Calculated properties

CuNb2Se4 [No. 156] by anisotropic Eliashberg theory in r2SCAN => superconducting temperature by anisotropic Eliashberg theory in r2SCAN 11.4 K
In2TeCl6 [No. 225] by r2SCAN+rVV10 => energy of formation -0.90 eV/atom
Zr3Nb2Sn3B [No. 193] by r2SCAN meta-GGA => net moment 0.00 μB/atom
ZrTiGe [I4/mmm] by r2SCAN meta-GGA => volume 18.3 Å³/atom
LiNbRhIn [No. 216] by r2SCAN with spin-orbit coupling => spin splitting at the valence edge in r2SCAN 30 meV, spin splitting at the conduction edge in r2SCAN 0.000 meV, Rashba coefficient of the conduction edge in r2SCAN 0.07 eV Å, share of the conduction edge's spins on one axis in r2SCAN 50 %, overall share of the conduction edge's spins on one axis in r2SCAN 33 %
K4Zn4BiP3 [No. 25] by r2SCAN meta-GGA => density 3.75 g/cm³, energy above competing phases 37 meV/atom, cohesive energy 2.31 eV/atom
HfAs [No. 194] by r2SCAN meta-GGA => logarithmic mean energy of the phonons that couple in r2SCAN 12.6 meV, London penetration depth without defects in r2SCAN 58 nm, coherence length without defects in r2SCAN 2183 nm, product of λ and the phonons' mean square energy in r2SCAN 93 meV²
B2 MgAu by GGA-PBEsol => logarithmic mean energy of the phonons that couple 8.0 meV, product of λ and the phonons' mean square energy 68 meV²